Calculated properties

According to LDA, the chromium indium boride Cr$_{2}$InB (space group P6$_{3}$/mmc) has a computed electronic band gap of 0.0 eV.
According to r²SCAN+D4, Cd3Hg2S4Te (space group Imm2) (at 4 GPa) has a volume per atom of 25 Å^3/atom.